Simulation summary

La4 O4 Se3 in Amm2, orthorhombic was studied in an optimally tuned hybrid (PBE-based, with a spin-orbit correction), where its calculated lowest direct band gap minus fundamental band gap from the optimally tuned hybrid equals 0.00 eV.

MgZn$_2$Se$_3$ (magnesium zinc selenide) in I$\bar{4}$m2, tetragonal was studied in an optimally tuned hybrid (PBE-based, with a spin-orbit correction), where its calculated lowest direct band gap minus fundamental band gap from the optimally tuned hybrid equals 0.00 eV.

quartz-type BPO$_4$ was studied in an optimally tuned hybrid (PBE-based), where its calculated lowest direct band gap minus fundamental band gap from the optimally tuned hybrid equals 0.15 eV, its tuned short-range exact-exchange mixing parameter equals 37.2 % and its second central moment of the Wannier function used in the tuning procedure equals 1.19 Å².

Within an optimally tuned hybrid (PBE-based, with a spin-orbit correction), Hg3S2I2 in I213 is found to have a calculated lowest direct band gap minus fundamental band gap from the optimally tuned hybrid of 0.04 eV.

Within an optimally tuned hybrid (PBE-based, with a spin-orbit correction), Cs3 F4 O5 V2 in P1, triclinic is found to have a calculated lowest direct band gap minus fundamental band gap from the optimally tuned hybrid of 0.00 eV.

TlBe$_2$F$_5$ (thallium beryllium fluoride) in P4$_1$32, cubic was studied in an optimally tuned hybrid (PBE-based, with a spin-orbit correction), where its calculated lowest direct band gap minus fundamental band gap from the optimally tuned hybrid equals 0.03 eV.

Rb2NaVO4 in P21/m was studied in an optimally tuned hybrid (PBE-based, with a spin-orbit correction), where its calculated lowest direct band gap minus fundamental band gap from the optimally tuned hybrid equals 0.12 eV.

Na2Ca3Si6O16 in P-1 was studied in an optimally tuned hybrid (PBE-based), where its calculated lowest direct band gap minus fundamental band gap from the optimally tuned hybrid equals 0.21 eV, its tuned short-range exact-exchange mixing parameter equals 37.9 % and its second central moment of the Wannier function used in the tuning procedure equals 0.89 Å².

chalcopyrite MgSiN$_2$ was studied in an optimally tuned hybrid (PBE-based), where its calculated lowest direct band gap minus fundamental band gap from the optimally tuned hybrid equals 0.22 eV, its tuned short-range exact-exchange mixing parameter equals 27.8 % and its second central moment of the Wannier function used in the tuning procedure equals 1.34 Å².

Within an optimally tuned hybrid (PBE-based, with a spin-orbit correction), Ca1 Mg1 P2 Se6 in P$\bar{3}$1c, trigonal is found to have a calculated lowest direct band gap minus fundamental band gap from the optimally tuned hybrid of 0.00 eV.

Within an optimally tuned hybrid (PBE-based, with a spin-orbit correction), Rb3MgH5 in I4/mcm is found to have a calculated lowest direct band gap minus fundamental band gap from the optimally tuned hybrid of 0.05 eV.

KInTe$_2$ (potassium indium telluride) in I4/mcm, tetragonal was studied in an optimally tuned hybrid (PBE-based, with a spin-orbit correction), where its calculated lowest direct band gap minus fundamental band gap from the optimally tuned hybrid equals 0.41 eV.

B2 O6 Zn1 Zr1 in R$\bar{3}$, rhombohedral was studied in an optimally tuned hybrid (PBE-based, with a spin-orbit correction), where its calculated lowest direct band gap minus fundamental band gap from the optimally tuned hybrid equals 0.00 eV.

B1 Li1 O2 in I$\bar{4}$2d, tetragonal was studied in an optimally tuned hybrid (PBE-based), where its calculated lowest direct band gap minus fundamental band gap from the optimally tuned hybrid equals 0.06 eV, its tuned short-range exact-exchange mixing parameter equals 36.1 % and its second central moment of the Wannier function used in the tuning procedure equals 1.88 Å².

Rb$_2$O (rubidium oxide) in P$\bar{6}$2m, hexagonal was studied in an optimally tuned hybrid (PBE-based, with a spin-orbit correction), where its calculated lowest direct band gap minus fundamental band gap from the optimally tuned hybrid equals 0.00 eV.

Within an optimally tuned hybrid (PBE-based, with a spin-orbit correction), RbKBr2 in Fm-3m is found to have a calculated lowest direct band gap minus fundamental band gap from the optimally tuned hybrid of 0.08 eV.